CaCr2O6 (C2/m) | r2SCAN+U | elastic constant (C46) 23.0 GPa